Simulation summary

formula & system & method & remark & result \\
\hline
reaction Al(iPr-amd)(C2H5)2* → Al(iPr-amd)(C2H5)* + C2H5* on Al-terminated NiAl(100) & iPr-amd: N,N'-diisopropylacetamidinate & rev-vdW-DF2 & - & Al–C distance in the transition state, breaking bond 3.56 Å; absolute value of the transition-state imaginary frequency, frozen slab 25 cm^-1; ZPVE correction to the forward barrier height -0.04 eV \\
the reaction Al(C2H5)* + H* → Al* + C2H6* on Al/Cu-terminated θ-CuAl2(101) & - & rev-vdW-DF2 & - & Al–C distance in the transition state, breaking bond 2.18 Å; C–H distance in the transition state, forming bond 1.55 Å; absolute value of the transition-state imaginary frequency, frozen slab 1308 cm^-1; net Bader charge of the adsorbate at the transition state 0.12 e; ZPVE correction to the forward barrier height -0.04 eV \\
reaction Al(CH3CH(CH2)CH3)(Cp)* → Al(Cp)* + CH3CH(CH2)CH3* on Al-terminated Ni2Al3(10-11) & - & rev-vdW-DF2 & - & Al–C distance in the transition state, breaking bond 3.70 Å; absolute value of the transition-state imaginary frequency, frozen slab 114 cm^-1; ZPVE correction to the forward barrier height -0.04 eV \\
reaction Al(MeCp)Cl2* → AlCl2* + (MeCp)* on Al-terminated D023-ZrAl3(110) & - & rev-vdW-DF2 & - & Al–C distance in the transition state, breaking bond 2.47 Å; absolute value of the transition-state imaginary frequency, frozen slab 45 cm^-1; net Bader charge of the adsorbate at the transition state -1.44 e; ZPVE correction to the forward barrier height -0.04 eV \\
reaction Al(CH3)* → Al* + CH3* on Al-terminated Al3Ti(110) precovered with 5.7 Al(CH3) per nm² & 1.4 nm² cell & rev-vdW-DF2 & the layer has a lower arrangement that the search missed; the barrier may be too high, as the path starts above the reactants' lowest state; the saddle has no imaginary mode on a rigid slab; the search may have missed a lower arrangement of the layer & Al–C distance in the transition state, breaking bond 2.30 Å; net Bader charge of the adsorbate at the transition state -0.72 e; ZPVE correction to the forward barrier height -0.03 eV \\
scission of surface-bound Al(CH3)3 into surface-bound Al(CH3)2 and CH3 on Pt(111) & - & rev-vdW-DF2 & a reactant or product has no intact minimum; further bonds break past the saddle & Al–C distance in the transition state, breaking bond 2.92 Å; absolute value of the transition-state imaginary frequency, frozen slab 80 cm^-1; net Bader charge of the adsorbate at the transition state 1.28 e; ZPVE correction to the forward barrier height -0.01 eV \\